Calculated properties

amorphous SiO$_{2}$ surface bearing 4.1 OH groups per nm², reaction O-[C5H13O2Si]* + MoO2Cl2 → O-MoOCl2(O[C5H13O2Si])* at a full inhibitor layer of trimethoxy(propyl)silane (bound by Si(nPr)(OMe)3 + H* → SiC5H13O2* + CH4O; 2.8 per nm²), surface cell area 1.45 nm², p = 10 Pa / transition-state theory on optB88-vdW//r2SCAN+rVV10 (remark: not checked against measurements; one patch of a glass that a learned potential made; the slab has a lower form; with estimated vibrations) / log10 of the first-order rate constant for reaction of the adsorbed species, in s⁻¹, at 400 °C: 2.5
amorphous HfO$_{2}$ surface bearing 6.7 OH groups per nm², reaction [C2H3O2]* + HfCp(NMe2)3 → NMe2* + [C2H3O2]Hf(C5H5)(NMe2)2* (HfCp(NMe2)3 = (cyclopentadienyl)tris(dimethylamido)hafnium) at a full inhibitor layer of acetic acid (bound by AcOH + OH* → C2H3O2* + H2O; 6.7 per nm²), less one molecule per cell,, surface cell area 1.19 nm², p = 10 Pa / transition-state theory on HSE06-D3(BJ)//r2SCAN+rVV10 (remark: not checked against measurements; one patch of a glass that a learned potential made; with estimated vibrations) / log10 of the first-order rate constant for reaction of the adsorbed species, in s⁻¹, at 250 °C: -17.4